According to DFT-LDA, a (11-20) slab of trigonal WTaN$_2$ in P3m1 (slab thickness = 9.1 Å) (remark: doubtful: it includes the strain energy of another functional's geometry) has a specific surface energy of 1.73 J m⁻².

At the MACE-MPA-0 (machine-learned potential) level, the (010) surface of Na2Te in Pnma (4.8 Å film) shows a specific surface energy of 0.26 J m⁻².

According to DFT (PBEsol), a (110) slab of tetragonal ordered Mg$_{0.2}$Zn$_{0.8}$O in I4/mmm (slab thickness = 8.5 Å) has a specific surface energy of 0.80 J m⁻².

At the DFT (PBEsol) level, a (100) slab of tetragonal SrHBr in P4/nmm (slab thickness = 8.4 Å) shows a specific surface energy of 0.49 J m⁻².